DFT results

According to HISS, Lu2SnSe (space group R-3m, #166) has a N(E) within ~0.2 eV of EF of 0.166 states/eV per atom, an average band velocity magnitude at EF of 6.513 10⁵ m/s, a G_VRH of 36.62 GPa, a Young's modulus (Voigt–Reuss–Hill average) of 91.29 GPa, a second-order elastic constant C11 of 95.23 GPa and a second-order elastic constant C12 of 37.16 GPa.
According to MACE-MPA-0 (machine-learned potential), CaLaGa4 (space group F-43m, #216) has a longitudinal wave speed cL in a polycrystal of 3.811 km s⁻¹, a polycrystalline transverse sound velocity of 2.124 km s⁻¹ and a ΘD (elastic) of 254.1 K.
At the DFT (PBEsol) level, NiSc2S4 (space group Fd-3m, #227) (remark: not the ground state) shows a N(E) within ~0.4 eV of EF of 0.621 states/eV per atom, a spin polarisation near the Fermi level of -55.89 % and a maximum atom-resolved spin moment of 1.000 μ_B.
At the DFT (PBEsol) level, Ta2Ir5Co (space group Amm2, #38) (ε_biax = +0.5% in the (001) plane) shows a N(E) within ~0.2 eV of EF of 0.468 states/eV per atom, a total energy per atom referenced to zero strain of 1.450 meV atom⁻¹ and a direction-averaged in-plane stress σip (positive for tension) of 3.371 GPa.
According to hybrid DFT (HSE06), Ba2SO (space group C2/m) (P2/m order with 25% unlike pairs) has a volume of 25.8 Å^3/atom.
At the hybrid DFT (HSE06) level, CsMg4SbAs2 (space group P4/mmm, #123) (ε_biax = -1% in the (100) plane) shows a calculated minimum direct band gap of 1.565 eV, a hole effective mass (harmonic mean over directions) of 1.238 m_e, a total energy per atom referenced to zero strain of 1.155 meV atom⁻¹ and a direction-averaged in-plane stress σip (positive for tension) of -0.643 GPa.
According to DFT (PBEsol), TaGe2 (space group Pnma, #62) has an optical reflectivity at a wavelength of 589 nm of 41.03 %, a n(589 nm) of 4.029, a n(193 nm) of 1.634 and an absorption index k at 193 nm of 3.279.
According to hybrid DFT (HSE06), MnSn2 (space group I4/mcm, #140) has a N(E) within ~0.4 eV of EF of 0.458 states/eV per atom, a spin polarisation near the Fermi level of -33.87 % and a maximum atom-resolved spin moment of 3.559 μ_B. In the lab, it shows an ordered moment of 2.3 μB (tetragonal, for Mn, neutron diffraction).
At the DFT (r2SCAN) level, ZnPd2In (space group Fm-3m) shows a volume of 15.8 Å^3/atom.
At the SG4 level, Pb2Zn5S5Se2 (space group R3m, #160) (lattice fixed to that of Cd2Zn5S5Se2) shows a CBM effective mass of 0.57 m_e.
At the RS-DDH level, BaCO3 (space group R32) shows a calculated bandgap of 7.75 eV.
According to DFT (PBEsol), BaIrPbO6 (space group P312, #149) (remark: doubtful) has a ΔHf of -1.33 eV/atom.